First-principles data

elementary step H2O* → OH* + H* over Mo(321) in the presence of 1.2 adsorbed PhEt molecules per nm², 1.67 nm² cell, PhEt: ethylbenzene by harmonic transition-state theory on optB88-vdW//rev-vdW-DF2 (remark: the same calculation in rev-vdW-DF2 missed its lab check on clean surfaces' barriers; any barrier to entering the layer is left out) → log10 of the reactive sticking probability at 300 °C, assuming no blocking by the layer 0.0
the reaction RuOF4* → RuF4* + O* on Ru(0001) precovered with 11.8 Si per nm², 1.02 nm² cell by harmonic transition-state theory on r²SCAN+rVV10//rev-vdW-DF2 (remark: the same calculation in rev-vdW-DF2 missed its lab check on clean surfaces' barriers; the layer has a lower arrangement that the search missed; the surface itself rearranges; no saddle was found on the path; may be too fast, as any rise to the separated fragments isn't counted; further bonds break past the saddle) → log10 of the reactive sticking probability at 300 °C 0.0
H transfer to the surface (SiH4* → SiH3* + H*) on the Si-terminated TaSi2(10-12) slab with a preadsorbed Ta layer of 17.7 atoms nm⁻², 1.53 nm² of surface per periodic cell by harmonic transition-state theory on r²SCAN+rVV10//rev-vdW-DF2 (remark: the same calculation in rev-vdW-DF2 missed its lab check on clean surfaces' barriers; the layer has a lower arrangement that the search missed) → log10 of the reactive sticking probability at 300 °C 0.0
reaction Ru(chd)(CO)3* → Ru(cyclo[CH2CHCHCHCHCH])(CO)3* + H* on Al-terminated RuAl(100) precovered with 22.3 Ru per nm², 1.61 nm² cell, chd: 1,3-cyclohexadiene by harmonic transition-state theory on rev-vdW-DF2 (remark: this method missed its lab check on clean surfaces' barriers; the program warned about an electronic state; the layer rearranges into a higher form than its reference, and a lower one may exist; the search may have missed a lower arrangement of the layer; may be too fast, as any rise to the separated fragments isn't counted; further bonds break past the saddle) → log10 of the reactive sticking probability at 300 °C 0.0
SiHCl3* dissociation into SiCl3* and H* on the Si-terminated (112) surface of tetragonal WSi2 with 14.5 preadsorbed F atoms per nm², 1.24 nm² of surface per periodic cell by harmonic transition-state theory on RPBE//rev-vdW-DF2 (remark: the layer has a lower arrangement that the search missed; the surface itself rearranges; counts from the reactant's rearranged layer; may include a further rebuilding of the surface; the barrier may be too low, as DFT didn't follow the whole path; may be too fast, as any rise to the separated fragments isn't counted) → log10 of the reactive sticking probability at 300 °C, assuming no blocking by the layer -23.3
the reaction Co(acac)3* → Co(CH3C(O)CHC(CH2)O)(acac)2* + H* on Si-terminated CoSi2(111) precovered with 4.0 I per nm², 1.49 nm² cell, acac: acetylacetonate by harmonic transition-state theory on RPBE//rev-vdW-DF2 (remark: may be too fast, as any rise to the separated fragments isn't counted) → log10 of the reactive sticking probability at 300 °C, assuming no blocking by the layer -27.6
reaction AlH3(N(CH3)3)* → AlH2(N(CH3)3)* + H* on Al-terminated Al3Ta(110) precovered with 8.6 CH3O per nm², 1.4 nm² of surface per periodic cell by harmonic transition-state theory on RPBE//rev-vdW-DF2 (remark: the layer has a lower arrangement that the search missed; the surface itself rearranges; the layer rearranges into a higher form than its reference, and a lower one may exist; any barrier to entering the layer is left out; only an estimate, as no saddle converged; may be too fast, as any rise to the separated fragments isn't counted) → log10 of the reactive sticking probability at 300 °C, assuming no blocking by the layer -20.3
reaction TiCpCl3* → TiCl3* + (Cp)* on Al-terminated Al3Ti(110) precovered with 17.1 H per nm², 1.4 nm² of surface per periodic cell by harmonic transition-state theory on r²SCAN+rVV10//rev-vdW-DF2 (remark: the same calculation in rev-vdW-DF2 missed its lab check on clean surfaces' barriers; the layer rearranges into a higher form than its reference, and a lower one may exist; the search may have missed a lower arrangement of the layer; the path may rise further; any barrier to entering the layer is left out; only an estimate, as no saddle converged; may be too fast, as any rise to the separated fragments isn't counted) → log10 of the reactive sticking probability at 300 °C, assuming no blocking by the layer -4.6